Calculated properties

We ran HSE06 on Cu4GeS4 (space group P21/c) and found that its total magnetic moment per atom is 0.00 μ_B/atom. We ran r²SCAN on NaGdCl4 (space group P-1) (remark: the magnetic order is undecided) and found that its total magnetic moment per atom is 1.17 μ_B/atom. We ran r²SCAN on Ba24Ge7TaO40 (space group I-4m2) (remark: the magnetic order is undecided) and found that its total magnetic moment per atom is 0.01 μ_B/atom. We ran r2SCAN+rVV10 on TbH2Br (space group R-3m) (remark: 4f moments left out) and found that its total magnetic moment per atom is 0.00 μ_B/atom. When ReBe4Cd3Sn8P16 (space group I-4) is calculated with r²SCAN, the total magnetic moment per atom is 0.00 μ_B/atom. When spinel MgGa2O4 (space group Fd-3m) is calculated with r²SCAN, the total magnetic moment per atom is 0.00 μ_B/atom. When Mg3Bi2O (space group Cmcm) is calculated with r2SCAN+rVV10, the total magnetic moment per atom is 0.00 μ_B/atom. When double perovskite Ca2CoTaO6 is calculated with r2SCAN+U, the total magnetic moment per atom is 0.00 μ_B/atom. We ran r2SCAN+rVV10 on Ni2CrTe3 (space group P63/mmc) and found that its total magnetic moment per atom is 0.00 μ_B/atom. We ran r²SCAN on Ti3NbN4 (space group Pm-3m) and found that its total magnetic moment per atom is 0.00 μ_B/atom. When Mg8Cd23SiSe32 (space group P-42m) is calculated with HSEsol, the total magnetic moment per atom is 0.00 μ_B/atom. When Ta7S12 (space group C2/m) is calculated with r2SCAN+D4 (remark: the magnetic order is undecided), the total magnetic moment per atom is 0.03 μ_B/atom.